Calculated properties

crystal; space group; case; theory; remark; result
Y6N5F; C2/m, #12; (010)-oriented surface, thickness t = 10.3 Å; HSE12s; -; electronic density of states near the Fermi level (within about 0.2 eV) 0.178 states/eV per atom
Sn4Ti6Y; R-3m, #166; (10-11)-oriented surface, thickness t = 9.6 Å; DFT (PBEsol); -; electronic density of states near the Fermi level (within about 0.2 eV) 1.192 states/eV per atom
rock-salt ThN; -; -; HISS; -; "electronic density of states near the Fermi level (within about 0.2 eV) 0.370 states/eV per atom; Fermi velocity averaged over the Fermi surface 9.639 10⁵ m/s"
Al3Pd4Ti; R-3m, #166; -; r2SCAN meta-GGA; -; electronic density of states near the Fermi level (within about 0.2 eV) 0.476 states/eV per atom
ZnPtRhTi; I-4m2, #119; (100)-oriented surface, thickness t = 8.0 Å; HISS; -; electronic density of states near the Fermi level (within about 0.2 eV) 0.522 states/eV per atom
Al3NiMn2; P4/mmm, #123; (110)-oriented surface, thickness t = 7.8 Å; MGGAC; -; "electronic density of states near the Fermi level (within about 0.2 eV) 0.551 states/eV per atom; DOS spin polarization near E_F -35.29 %; maximum site-projected spin moment 3.900 μB"
Ni5Pd2Co2; C2/m, #12; -; HSE06 hybrid DFT; -; "electronic density of states near the Fermi level (within about 0.2 eV) 0.363 states/eV per atom; DOS spin polarization near E_F -44.25 %; maximum site-projected spin moment 2.263 μB"
Hf6CN5; C2/m; (100) surface, 6.8 Å film; r2SCAN meta-GGA; -; electronic density of states near the Fermi level (within about 0.2 eV) 0.238 states/eV per atom
BaPdP; I41md; (100) surface, 8.7 Å film; rev-vdW-DF2; -; electronic density of states near the Fermi level (within about 0.2 eV) 0.714 states/eV per atom
Zn4Pd4Ba3; I-43m, #217; (001)-oriented surface, thickness t = 7.9 Å; r2SCAN-L; -; electronic density of states near the Fermi level (within about 0.2 eV) 0.491 states/eV per atom
Ga3PtRu2; -; film with its surfaces parallel to the (010) planes, thickness ≈ 13 Å, indexed as {110} in the underlying cubic cell, Cu substituted for the outermost Ru; rMS-RPBEl; doubtful; electronic density of states near the Fermi level (within about 0.2 eV) 0.441 states/eV per atom
Sc4ZrZn; P4/mmm; (110) surface, 4.5 Å film; r2SCAN+D3(BJ)-ATM; -; electronic density of states near the Fermi level (within about 0.2 eV) 1.328 states/eV per atom
Mn2Ti3Hf; P4/mmm, #123; -; r2SCAN meta-GGA; -; electronic density of states near the Fermi level (within about 0.2 eV) 1.036 states/eV per atom
Al4Nb2La; I4/mmm, #139; (100)-oriented surface, thickness t = 7.0 Å; SG4; -; electronic density of states near the Fermi level (within about 0.2 eV) 0.811 states/eV per atom
InRhLa; P-62m, #189; (10-10)-oriented surface, thickness t = 6.5 Å; DFT (PBEsol); -; electronic density of states near the Fermi level (within about 0.2 eV) 0.665 states/eV per atom
CuIr4RuW2; P3m1, #156; (11-20)-oriented surface, thickness t = 6.8 Å; SG4; -; electronic density of states near the Fermi level (within about 0.2 eV) 1.048 states/eV per atom
Sn2AsTe; R-3m; (11-20) surface, 4.2 Å film; DFT (PBEsol); -; electronic density of states near the Fermi level (within about 0.2 eV) 0.289 states/eV per atom
RhRuCaAs2; I-4m2, #119; (100)-oriented surface, thickness t = 6.1 Å; DFT-LDA; -; electronic density of states near the Fermi level (within about 0.2 eV) 0.442 states/eV per atom
In3Pd2Mg2; C2/m, #12; (100)-oriented surface, thickness t = 9.1 Å; SCAN+rVV10; -; electronic density of states near the Fermi level (within about 0.2 eV) 0.364 states/eV per atom
In2AgSc3; P4/mmm, #123; (110)-oriented surface, thickness t = 7.1 Å; HSE06 hybrid DFT; doubtful; electronic density of states near the Fermi level (within about 0.2 eV) 0.574 states/eV per atom
WTa5; P4/mmm, #123; (101)-oriented surface, thickness t = 12.4 Å; DFT (PBEsol); -; electronic density of states near the Fermi level (within about 0.2 eV) 1.098 states/eV per atom
RhIr2Sc4; R-3m, #166; (10-11)-oriented surface, thickness t = 7.6 Å; r2SCAN+rVV10; -; electronic density of states near the Fermi level (within about 0.2 eV) 0.683 states/eV per atom
Al3Ni2Pd; P4/mmm, #123; -; HISS; -; electronic density of states near the Fermi level (within about 0.2 eV) 0.264 states/eV per atom
Ru3WTi4; P4/mmm, #123; (110)-oriented surface, thickness t = 6.5 Å; r2SCAN+rVV10; -; electronic density of states near the Fermi level (within about 0.2 eV) 0.985 states/eV per atom
Sc3HfCu2; P4/mmm; (110) surface, 9.0 Å film; r2SCAN meta-GGA; -; electronic density of states near the Fermi level (within about 0.2 eV) 1.026 states/eV per atom
SnAu9; C2/m, #12; -; HSE06 hybrid DFT; -; electronic density of states near the Fermi level (within about 0.2 eV) 0.244 states/eV per atom
SrAg2Zn; R3m; -; r2SCAN+rVV10; -; "electronic density of states near the Fermi level (within about 0.2 eV) 0.412 states/eV per atom; Fermi velocity averaged over the Fermi surface 7.871 10⁵ m/s"
La3Sb2S; P-3m1; (10-10) surface, 3.8 Å film; r2SCAN meta-GGA; -; electronic density of states near the Fermi level (within about 0.2 eV) 0.450 states/eV per atom
PdMnNb2; P4/mmm, #123; -; r2SCAN meta-GGA; -; "electronic density of states near the Fermi level (within about 0.2 eV) 0.603 states/eV per atom; Fermi velocity averaged over the Fermi surface 3.710 10⁵ m/s"
Mo4TaS10; Cm, #8; ultrathin sheet, 2L; r2SCAN+SOC; -; electronic density of states near the Fermi level (within about 0.2 eV) 0.213 states/eV per atom
CuLa3; Imm2, #44; (100)-oriented surface, thickness t = 3.6 Å; HISS; -; electronic density of states near the Fermi level (within about 0.2 eV) 0.845 states/eV per atom
AgCu4; I4/mmm; (110) surface, 5.6 Å film; DFT (PBEsol); doubtful; electronic density of states near the Fermi level (within about 0.2 eV) 0.355 states/eV per atom